Simulation summary

- gas-phase reaction Si(CH3)2(N(CH3)2)2 + SiF(OH)(OSiH3)2 → Si(CH3)2(N(CH3)2)(OSiF(OSiH3)2) + HN(CH3)2, second reactant: a molecular model of a silanol beside a fluoride; surface modeled: silica: r2SCAN-D4//ωB97X-D3(BJ) (remark: not checked against measurements) reaction enthalpy ΔHr (298 K) -82.0 kJ mol⁻¹
- gas-phase reaction Hf(CH3O)(MeCp)2(CH3) + cyclo[NHSiH2NHSiH2] → Hf(cyclo[NSiH2NHSiH2])(CH3O)(MeCp)(CH3) + MeCpH, second reactant: a molecular model of a silazane ring of two Si; surface modeled: silicon nitride; MeCpH: 1-methylcyclopentadiene: PBE0-D3(BJ)//ωB97X-D3(BJ) (remark: not checked against measurements; a structure keeps a stray imaginary mode) reaction enthalpy ΔHr (298 K) 35.5 kJ mol⁻¹
- gas-phase reaction Ru(Me-amd)2(CO)2 → Ru(Me-amd)(CH3)(CO)2 + CH3NCNCH3, Me-amd: N,N'-dimethylacetamidinate: optB88-vdW//PBE0-D3(BJ) (remark: not checked against measurements) heat of reaction, ΔH, at 298 K 193.8 kJ mol⁻¹
- gas-phase reaction Al(CH3CH(CH3)O)(CH3)2 + Si(OH)(NH2)3 → Al(OSi(NH2)3)(CH3)2 + CH3CH(CH3)OH, second reactant: a molecular model of a silanol on nitride; surface modeled: silicon nitride: PW6B95-D3(BJ)//ωB97X-D3(BJ) (remark: not checked against measurements; the new group bends back onto the metal, which a surface may not allow) reaction enthalpy ΔHr (298 K) -65.5 kJ mol⁻¹
- gas-phase reaction WCl5 + HOSiH2OSiH2OH → W(OSiH2OSiH2OH)Cl4 + HCl, second reactant: a molecular model of a pair of neighbouring silanols; surface modeled: silica: PW6B95-D3(BJ)//ωB97X-D3(BJ) (remark: not checked against measurements; the new group bends back onto the metal, which a surface may not allow; strong spin-orbit coupling is left out) reaction enthalpy ΔHr (298 K) -84.2 kJ mol⁻¹
- the gas-phase reaction AlBr2I → AlBr2 + I: rev-vdW-DF2//PBE0-D3(BJ) (remark: not checked against measurements) heat of reaction, ΔH, at 298 K 305.7 kJ mol⁻¹
- gas-phase formation of HfCl3I and HCl from HfCl4 and HI by protonolysis: ωB97M-V//ωB97X-D3(BJ) (remark: this method missed its lab check on transition metals' reaction enthalpies) reaction enthalpy ΔHr (298 K) 18.6 kJ mol⁻¹, molar Gibbs energy change on reaction at 100 °C and a pressure of 1 bar 16.1 kJ mol⁻¹, molar Gibbs energy change on reaction at 200 °C and a pressure of 1 bar 15.7 kJ mol⁻¹, molar Gibbs energy change on reaction at 300 °C and a pressure of 1 bar 15.4 kJ mol⁻¹, molar Gibbs energy change on reaction at 400 °C and a pressure of 1 bar 15.1 kJ mol⁻¹
- gas-phase reaction Al(EtCp)(CH3)2 → Al(cyclo[C(CH2)CHCHCHCH])(CH3)2 + CH3: PBE0-D3(BJ) (remark: not checked against measurements) heat of reaction, ΔH, at 298 K 304.2 kJ mol⁻¹, ΔrS at 298 K, 1 bar 162 J/(mol K)
- gas-phase reaction cyclo[CH2CH2CH2CHCH] → cyclo[CH2CH2CHCHCH] + H: PBE0-D3(BJ) (remark: not checked against measurements) heat of reaction, ΔH, at 298 K 331.0 kJ mol⁻¹, ΔrS at 298 K, 1 bar 116 J/(mol K)
- vapor-phase conversion of AlF3 and Zn(C2H5)2 into Al(C2H5)F2 and Zn(C2H5)F by exchange of ligands: r2SCAN-D4//ωB97X-D3(BJ) (remark: not checked against measurements) reaction enthalpy ΔHr (298 K) 49.5 kJ mol⁻¹
- the gas-phase reaction cyclo[CH2CH2CH2CH2CH2CH2CHCH] → cyclo[CH2CH2CH2CHCH2CH2CHCH] + H: CCSD(T)//PBE0-D3(BJ) (remark: not checked against measurements) heat of reaction, ΔH, at 298 K 384.5 kJ mol⁻¹
- gas-phase abstraction Al(CH3CH(CH3)O)(CH3)2 + CH3 → Al(CH3CH(CH3)O)(CH2)(CH3) + CH4: CCSD(T)//ωB97X-D3(BJ) reaction enthalpy ΔHr (298 K) -24.4 kJ mol⁻¹